DFT results

When a (110)-oriented B2 CoTi surface (film thickness 8.4 Å) is calculated with vdW-DF2, the work function is 3.7 eV. We ran DFT-PBEsol on the (111) surface of L12 FeNi3 [Pm-3m] (6.0 Å film) and found that its work function is 5.2 eV. We ran DFT-PBE on a (010)-oriented NbWSi$_{4}$ surface [#11] (film thickness 9.1 Å) and found that its work function is 4.1 eV. We ran DFT-PBEsol on a (110)-oriented ReSTe surface [#216] (film thickness 8.8 Å) and found that its work function is 4.8 eV. We ran DFT-PBEsol on the (001) surface of C54 TiSi2 [Fddd] (4.3 Å film) and found that its work function is 4.0 eV. In experiments on TiSi2 (Fddd), the work function is 3.95 eV. We ran DFT (LDA) on a (111)-oriented fluorite-type nickel disilicide surface (film thickness 15.6 Å) and found that its work function is 4.7 eV. When NiSi2 (Fm-3m) is measured, the work function is 5.03 eV. We ran DFT-PBEsol on the (100) surface of Pb6S3Se2Te [C2/m] (6.4 Å film) (remark: doubtful) and found that its work function is 4.3 eV. When the (100) surface of epsilon-Cu3Sb [Pmmn] (4.3 Å film) is calculated with DFT-PBE, the work function is 4.3 eV. When a (0001)-oriented hcp ruthenium surface [#194] (film thickness 4.3 Å) is calculated with DFT-PBE, the work function is 5.0 eV. As measured, it has a work function of 5.52 eV (single crystal, (0001) face, photoemission). When the (100) surface of Co3Ni2Si10 [C2/m] (11.0 Å film) is calculated with DFT-PBE, the work function is 4.9 eV. We ran DFT-r2SCAN on a (010)-oriented CuAl$_{3}$ surface [#12] (film thickness 8.3 Å) and found that its work function is 4.1 eV. We ran DFT-PBEsol on a (100)-oriented TiW surface [#65] (film thickness 11.0 Å) and found that its work function is 3.9 eV. We ran DFT-PBEsol on a (10-10)-oriented hcp lead surface [#194] (film thickness 9.0 Å) and found that its work function is 3.9 eV. When Pb (Fm-3m) is measured, the work function is 4.14 eV (photoelectric). We ran DFT-PBE on the (100) surface of NbGa3 [I4/mmm] (5.7 Å film) and found that its work function is 4.2 eV. We ran revPBE on a (11-20)-oriented SrPtAs surface [#194] (film thickness 6.5 Å) and found that its work function is 3.2 eV. When a (001) film of Ti3O5 (about 10 Å thick, with W for the outermost Ti) is calculated with DFT-PBEsol, the work function is 4.4 eV. When a (110) film of TaC (about 8 Å thick, with Hf for the outermost Ta) is calculated with DFT-PBEsol, the work function is 3.2 eV. When the (110) surface of NbP [I41md] (7.0 Å film) is calculated with DFT (LDA), the work function is 4.2 eV. We ran DFT-PBEsol on a (10-10)-oriented C14 HfAl$_{2}$ surface (film thickness 13.5 Å) and found that its work function is 4.0 eV. When a (001)-oriented gold diantimonide surface [#205] (film thickness 10.2 Å) is calculated with DFT-PBE, the work function is 4.3 eV. When a (100)-oriented HfNiGe$_{2}$ surface [#31] (film thickness 3.9 Å) is calculated with DFT-PBE, the work function is 4.5 eV. We ran DFT-PBE on a (111)-oriented film of niobium (around 10 angstroms thick, outermost niobium swapped out for tungsten) and found that its work function is 4.2 eV. When a (001)-oriented rocksalt yttrium antimonide surface (film thickness 15.3 Å) is calculated with revPBE, the work function is 3.8 eV. When a (100)-oriented FeCoNi surface [#107] (film thickness 5.0 Å) is calculated with DFT-PBE, the work function is 4.4 eV. When a (0001)-oriented film of silver (thickness t ≈ 7 Å) is calculated with PBE+D4, the work function is 4.5 eV. When a (110)-oriented CoAgAl$_{2}$ surface [#123] (film thickness 8.1 Å) is calculated with DFT-PBEsol, the work function is 4.8 eV. When a sheet of AsNbS4 [Cm] (2 layers) is calculated with PBE+D3(BJ) (remark: doubtful), the work function is 5.8 eV. We ran DFT-PBEsol on a (10-10)-oriented film of hafnium (around 11 angstroms thick, outermost hafnium swapped out for tantalum) and found that its work function is 4.8 eV. We ran DFT-PBE on a (100)-oriented TiVO$_{4}$ surface [#31] (film thickness 5.8 Å) and found that its work function is 4.7 eV. We ran RPBE on a (100)-oriented film of TiNiSi$_{2}$ (ca. 8 Å thick, in the ordered crystal's own setting) and found that its work function is 4.2 eV. We ran RPBE on a (001)-oriented rocksalt titanium nitride surface (film thickness 8.4 Å) and found that its work function is 2.5 eV. Measurements on TiN (Fm-3m) find a work function of 3.74 eV. We ran DFT (LDA) on a two-dimensional (2D) nanosheet of vanadium disulfide [#194] (2-layer slab) (remark: doubtful) and found that its work function is 6.3 eV.